DFT results

We ran SevenNet-l3i5 (machine-learned potential) on Cl_C in AlV2C MAX phase (1 out of 8) and found that its substitution energy is 2.4 eV.
When Na_Si in zinc blende SiGe (1 out of 27) is calculated with r²SCAN (remark: doubtful), the substitution energy is 2.7 eV.
When Cd_Hg in Hg2Rh (#123) (1 out of 16) is calculated with WC (remark: doubtful: it includes the strain energy of another functional's geometry), the substitution energy is -0.3 eV.
We ran SOGGA on Ga_Zn in ZnRb2Po2 (#72) (1 out of 6) (remark: doubtful: it includes the strain energy of another functional's geometry) and found that its substitution energy is 0.7 eV.
When Zn substituting for Si (9-fold site) in Ta5Si3 (Fmmm) (1 in 12) is calculated with PBEsol (remark: doubtful), the substitution energy is 1.3 eV.
When Ga substituting for B in Pd2B (Pnnm) (1 in 8) is calculated with PET-MAD-S 1.6 (machine-learned potential), the substitution energy is 0.4 eV.
When La_Y in VYOSe2 (#12) (1 out of 6) is calculated with PBEsol, the substitution energy is -0.2 eV.
We ran optPBE-vdW on Se_O (site 3 of 5) in TiBaO3 (#20) (1 out of 18) (remark: doubtful: it includes the strain energy of another functional's geometry) and found that its substitution energy is 4.6 eV.